Calculated properties

Formula  Case  Theory  Remark  Binding energy of F relative to interstitial F at 6.3 Å into the amorphous InGaZnO₄, positive for bound, EF at the a-InGaZnO₄ VBM [eV]  Binding energy (positive if bound) relative to interstitial F 6.3 Å into the amorphous InGaZnO₄, Fermi level at mid-gap of amorphous InGaZnO₄ [eV]
Sn_Ga with added F near the a-Al₂O₃/a-InGaZnO₄ interface  distance from interface 1 into the amorphous InGaZnO₄: 2.5 Å  HSE06 hybrid DFT  one site in one model; includes a wider rearrangement of the stack; not checked against measurements  0.65  0.65